Computed values

vdW-DF-cx run on ZnLi2Br3Cl (Cm) finished: enthalpy of mixing ΔH_mix from the P-42m end members Li2ZnBr4 and Li2ZnCl4 = 1.702 meV per atom
hybrid DFT (HSE06) run on Li2ZnBrCl3 (Cm) (remark: doubtful: it includes the strain energy of another functional's geometry) finished: enthalpy of mixing ΔH_mix from the P-42m end members Li2ZnBr4 and Li2ZnCl4 = 1.4 meV per atom